Calculated properties

| crystal | case | functional | remark | Bader charge of the reacting O atom at the transition state [e] | Bader charge of the reacting N atom at the transition state [e] | Bader charge of the reacting H atom at the transition state [e] |
|---|---|---|---|---|---|---|
| hydroxylated hexagonal La2O3(0001), with 10.0 OH per nm² | reaction OH* + N2H4 → NHNH2* + H2O (surface group's replacement), 1.20 nm² cell | r2SCAN+rVV10 | the saddle may be that of another motion | -1.27 | -0.87 | 0.58 |